Simulation summary

MgBeSi2P4 (I-4) | r2SCAN shifted to the HSE06 gap | n(E ⊥ c) at 589 nm 3.09 | nc(589 nm) 3.14
Sc3SeBr7 (P3m1) | r2SCAN+rVV10 shifted to the HSE06 gap | n(E ⊥ c) at 589 nm 2.24 | nc(589 nm) 2.13
K3NpBr6 (P21/c) | r2SCAN+rVV10 shifted to the HSE06 gap | refractive index for 589 nm light polarised at an angle of 23° to the a-axis 1.69 | n (λ = 589 nm, E at 56° to c) 1.70 | RI at 589 nm (along b) 1.71
CdBrCl (R3m) | r2SCAN+rVV10 shifted to the HSE06 gap | n(E ⊥ c) at 589 nm 1.98 | nc(589 nm) 1.94